Computed values

r2SCAN meta-GGA gives Ag2NiGeS4 [P1] a Curie–Weiss temperature of -54 K. r2SCAN meta-GGA gives InPt2Mg8 [C2/m, monoclinic] (remark: metallic, and in good metals electrons carry most of the heat) a bulk/shear modulus ratio of 3.32, a longitudinal elastic wave velocity (vl) of 3.77 km s⁻¹, a vt of 1.75 km s⁻¹, an average sound speed v_avg of 1.97 km s⁻¹, a Debye characteristic temperature of 212 K and a glass limit of κ_lat of 0.53 W/m-K.